Calculated properties

Ta<sub>3</sub>Nb<sub>4</sub>Mn (P4/mmm), (110) surface plane, t<sub>film</sub> = 4.5 Å; SevenNet-0 (machine-learned potential); surface formation energy: 2.29 J/m^2
WInO<sub>4</sub> (P2<sub>1</sub>/c), (010) surface plane, t<sub>film</sub> = 7.2 Å; HSE06; near-Fermi-level density of states (DOS, window half-width ≈ 0.2 eV): 0.293 states/eV per atom